r2SCAN+U predicts that Cu3Co2W2O11 (P-1) has a magnetic moment per atom of 0.00 μ_B/atom.
r2SCAN+U gives rock salt cerium monoarsenide a magnetic moment per atom of 0.00 μ_B/atom.
r2SCAN meta-GGA predicts that Li₃RuCu₃ (P3̄, No. 147) (remark: the magnetic order is undecided) has a magnetic moment per atom of 0.00 μ_B/atom.
r2SCAN meta-GGA predicts that SrZnSi (P63/mmc) has a magnetic moment per atom of 0.00 μ_B/atom.
r2SCAN meta-GGA gives ThPt₆B₃ (P6̄m2, No. 187) a magnetic moment per atom of 0.00 μ_B/atom.
DFT (PBE) gives double perovskite Ca₂InTaO₆ a magnetic moment per atom of 0.00 μ_B/atom.
r2SCAN meta-GGA gives LaFe₂O₆ (P3̄1m, No. 162) a magnetic moment per atom of 0.11 μ_B/atom.
r2SCAN meta-GGA predicts that Ti₃Fe₃Si₂B (P6̄2m, No. 189) has a magnetic moment per atom of 0.00 μ_B/atom.
r2SCAN+rVV10 gives rubidium tin tribromide (RbSnBr₃) (R3c, No. 161) a magnetic moment per atom of 0.00 μ_B/atom.
r2SCAN meta-GGA gives V₃AlB₂ (Pmmn, No. 59) a magnetic moment per atom of 0.00 μ_B/atom.
DFT (PBE) gives Na3FeO4 (P21) a magnetic moment per atom of 0.38 μ_B/atom.
HSE06 hybrid DFT predicts that Ra₂Sr(O₂)₃ (C2/m, No. 12) has a magnetic moment per atom of 0.00 μ_B/atom.
r2SCAN+rVV10 predicts that Ta2NbS6 (P63/mcm) has a magnetic moment per atom of 0.00 μ_B/atom.
r2SCAN meta-GGA gives LuCuTe₂ (P3m1, No. 156) a magnetic moment per atom of 0.00 μ_B/atom.
r2SCAN meta-GGA predicts that LuCuMgS3 (Cmcm) has a magnetic moment per atom of 0.00 μ_B/atom.
r2SCAN meta-GGA predicts that ZrPd₄Cd₃ (Im3̄m, No. 229) has a magnetic moment per atom of 0.00 μ_B/atom.